HfSSe (P2/m, monoclinic), two-dimensional crystal, 1 layer / PBE+D3(BJ) / average nearest-neighbour interatomic distance 2.583 Å / geometric thickness (center to center of the outermost atoms) 3.249 Å / a 3.670 Å / length of lattice vector b 6.343 Å
ZrTiGe2 (R-3m), (11-20) surface, 5.7 Å film / DFT (PBE) / average nearest-neighbour interatomic distance 2.586 Å / z_max − z_min of the slab's atomic positions 4.237 Å / shortest interatomic distance 2.491 Å